Computed values

r²SCAN run on amorphous Ga-Zn oxide (Ga:Zn = 1:5), Zn atom (bonded to 4 O; 3.49 Å from the defect) at interstitial H (charge -1; as H on metal; nearest metals Zn at 1.6 Å, Zn at 1.7 Å, Zn at 3.1 Å, Zn at 3.5 Å and Ga at 3.5 Å) (remark: not checked against measurements; a learned potential made the glass; usually not the lowest form at this charge; includes a lasting rearrangement of the glass; without the cell's charged background, about 0.2 eV higher per unit of positive charge; with the core hole its sign may differ) finished: initial-state Zn 1s core-level shift (CLS) from the mean Zn binding energy in the defect-free film = -0.35 eV, initial-state chemical shift of the Zn 1s XPS binding energy from the same atom's defect-free value = -0.01 eV
r²SCAN run on amorphous phase of In-Ga-Zn-O with 2:1:2 cation stoichiometry, Zn atom (bonded to 4 O; 2.72 Å from the defect) at interstitial H (charge +1; as a hydroxyl; nearest metals Zn at 2.5 Å, In at 2.7 Å, Zn at 2.7 Å, In at 2.8 Å and In at 3.5 Å) (remark: not checked against measurements; a learned potential made the glass; includes a lasting rearrangement of the glass; without the cell's charged background, about 0.2 eV higher per unit of positive charge; with the core hole its sign may differ) finished: initial-state Zn 1s core-level shift (CLS) from the mean Zn binding energy in the defect-free film = 0.12 eV, initial-state chemical shift of the Zn 1s XPS binding energy from the same atom's defect-free value = -0.05 eV
r²SCAN run on amorphous In-Zn mixed oxide with a molar In-to-Zn ratio of 1:5, Zn atom (bonded to 4 O; 3.75 Å from the defect) at an O vacancy (charge +2; the missing O was bonded to 4 Zn; nearest metals Zn at 1.9 Å, Zn at 1.9 Å, Zn at 2.1 Å, Zn at 2.3 Å and Zn at 3.4 Å) (remark: not checked against measurements; a learned potential made the glass; includes a lasting rearrangement of the glass; without the cell's charged background, about 0.2 eV higher per unit of positive charge; with the core hole its sign may differ) finished: initial-state Zn 1s core-level shift (CLS) from the mean Zn binding energy in the defect-free film = 0.80 eV, initial-state chemical shift of the Zn 1s XPS binding energy from the same atom's defect-free value = 0.29 eV
r²SCAN run on amorphous Ga-Zn mixed oxide with a molar Ga-to-Zn ratio of 1:1, Zn atom (neighbours O at 1.96, 1.97, 2.04 and 2.05 Å; nearest metal Zn at 2.65 Å; 3.93 Å from the defect) at an O vacancy (charge +2; the missing O was bonded to 2 Ga and 1 Zn; nearest metals Ga at 3.0 Å, Zn at 3.0 Å, Ga at 3.0 Å, Ga at 3.0 Å and Ga at 3.7 Å) (remark: not checked against measurements; a learned potential made the glass; includes a lasting rearrangement of the glass; without the cell's charged background, about 0.2 eV higher per unit of positive charge; with the core hole its sign may differ) finished: initial-state Zn 1s core-level shift (CLS) from the mean Zn binding energy in the defect-free film = 0.12 eV, initial-state chemical shift of the Zn 1s XPS binding energy from the same atom's defect-free value = 0.35 eV
r²SCAN run on amorphous phase of In-Ga-Zn-O with 1:1:2 cation stoichiometry, Zn atom (with a share of the trapped electrons; neighbours O at 1.98, 2.00 and 2.22 Å; nearest metal In at 2.67 Å; 1.42 Å from the defect) at an O vacancy with one H 3.7 Å away (charge -1; as H on metal; the missing O was bonded to 2 Ga and 1 Zn; the metals nearest to the vacant site are Zn at 1.4 Å, In at 1.9 Å, Zn at 2.3 Å, Ga at 3.0 Å and Zn at 3.3 Å) (remark: not checked against measurements; a learned potential made the glass; metals trap two of the electrons, and in HSE06 such forms are almost never as stable as charge +1; without the cell's charged background, about 0.2 eV higher per unit of positive charge; with the core hole its sign may differ) finished: initial-state Zn 1s core-level shift (CLS) from the mean Zn binding energy in the defect-free film = 0.78 eV, initial-state chemical shift of the Zn 1s XPS binding energy from the same atom's defect-free value = 0.76 eV
r²SCAN run on amorphous In-Ga-Zn oxide (In:Ga:Zn = 2:1:3), Zn atom (bonded to 4 O; 3.94 Å from the defect) at an O vacancy holding one H (charge -1; as H on metal; the missing O was bonded to 1 In, 1 Ga and 1 Zn; nearest metals Zn at 1.7 Å, Ga at 1.7 Å, In at 2.3 Å, In at 2.8 Å and Zn at 3.2 Å) (remark: not checked against measurements; a learned potential made the glass; it may ionize in a larger cell; metals trap two of the electrons, and in HSE06 such forms are almost never as stable as charge +1; without the cell's charged background, about 0.2 eV higher per unit of positive charge; with the core hole its sign may differ) finished: initial-state Zn 1s core-level shift (CLS) from the mean Zn binding energy in the defect-free film = -0.22 eV, initial-state chemical shift of the Zn 1s XPS binding energy from the same atom's defect-free value = -0.10 eV
r²SCAN run on amorphous In-Ga-Zn oxide (In:Ga:Zn = 3:1:1), Zn atom (bonded to 5 O; 2.95 Å from the defect) at interstitial H (charge -1; as a hydroxyl; nearest metals Zn at 2.5 Å, In at 2.6 Å, In at 2.6 Å, Ga at 2.6 Å and In at 2.9 Å) (remark: not checked against measurements; a learned potential made the glass; metals trap two of the electrons, and in HSE06 such forms are almost never as stable as charge +1; includes a lasting rearrangement of the glass; without the cell's charged background, about 0.2 eV higher per unit of positive charge; with the core hole its sign may differ) finished: initial-state Zn 1s core-level shift (CLS) from the mean Zn binding energy in the defect-free film = 0.04 eV, initial-state chemical shift of the Zn 1s XPS binding energy from the same atom's defect-free value = -0.01 eV
r²SCAN run on amorphous phase of In-Ga-Zn-O with 5:1:6 cation stoichiometry, Zn atom (bonded to 4 O; 3.68 Å from the defect) at an O vacancy (charge 0; the missing O was bonded to 4 Zn; nearest metals Zn at 1.6 Å, Zn at 1.6 Å, Zn at 1.7 Å, Zn at 2.1 Å and Ga at 3.5 Å) (remark: not checked against measurements; a learned potential made the glass; with the core hole its sign may differ) finished: initial-state Zn 1s core-level shift (CLS) from the mean Zn binding energy in the defect-free film = 0.02 eV, initial-state chemical shift of the Zn 1s XPS binding energy from the same atom's defect-free value = -0.17 eV
r²SCAN run on amorphous In-Zn mixed oxide with a molar In-to-Zn ratio of 1:2, Zn atom (bonded to 4 O; 3.08 Å from the defect) at an O vacancy (charge +2; the missing O was bonded to 2 In and 2 Zn; nearest metals Zn at 2.2 Å, Zn at 2.7 Å, In at 2.8 Å, In at 3.0 Å and Zn at 3.1 Å) (remark: not checked against measurements; a learned potential made the glass; without the cell's charged background, about 0.2 eV higher per unit of positive charge; with the core hole its sign may differ) finished: initial-state Zn 1s core-level shift (CLS) from the mean Zn binding energy in the defect-free film = 0.07 eV, initial-state chemical shift of the Zn 1s XPS binding energy from the same atom's defect-free value = 0.07 eV
r²SCAN run on amorphous phase of In-Ga-Zn-O with 5:1:3 cation stoichiometry, Zn atom (bonded to 4 O; 2.51 Å from the defect) at interstitial H (charge -1; as a hydroxyl; nearest metals Zn at 2.4 Å, Zn at 2.5 Å, In at 2.7 Å, In at 3.0 Å and Zn at 3.1 Å) (remark: not checked against measurements; a learned potential made the glass; it may ionize in a larger cell; metals trap two of the electrons, and in HSE06 such forms are almost never as stable as charge +1; without the cell's charged background, about 0.2 eV higher per unit of positive charge; with the core hole its sign may differ) finished: initial-state Zn 1s core-level shift (CLS) from the mean Zn binding energy in the defect-free film = 0.60 eV, initial-state chemical shift of the Zn 1s XPS binding energy from the same atom's defect-free value = 0.40 eV
r²SCAN run on amorphous Ga-Zn mixed oxide with a molar Ga-to-Zn ratio of 2:1, Zn atom (bonded to 4 O; 3.42 Å from the defect) at interstitial H (charge -1; as a hydroxyl; nearest metals Ga at 2.4 Å, Ga at 2.5 Å, Ga at 2.6 Å, Ga at 2.8 Å and Zn at 3.0 Å) (remark: not checked against measurements; a learned potential made the glass; metals trap two of the electrons; includes a lasting rearrangement of the glass; without the cell's charged background, about 0.2 eV higher per unit of positive charge; with the core hole its sign may differ) finished: initial-state Zn 1s core-level shift (CLS) from the mean Zn binding energy in the defect-free film = -0.56 eV, initial-state chemical shift of the Zn 1s XPS binding energy from the same atom's defect-free value = 0.02 eV
r²SCAN run on amorphous phase of In-Ga-Zn-O with 2:3:1 cation stoichiometry, Zn atom (neighbours O at 1.85, 1.96 and 2.04 Å; H at 1.65 Å; nearest metal Zn at 2.68 Å; 1.65 Å from the defect) at an O vacancy holding one H (charge +1; as H on metal; the missing O was bonded to 1 In, 1 Ga and 2 Zn; nearest metals Zn at 1.9 Å, Zn at 2.0 Å, Ga at 2.1 Å, In at 2.4 Å and In at 3.3 Å) (remark: not checked against measurements; a learned potential made the glass; without the cell's charged background, about 0.2 eV higher per unit of positive charge; with the core hole its sign may differ) finished: initial-state Zn 1s core-level shift (CLS) from the mean Zn binding energy in the defect-free film = 0.68 eV, initial-state chemical shift of the Zn 1s XPS binding energy from the same atom's defect-free value = 0.69 eV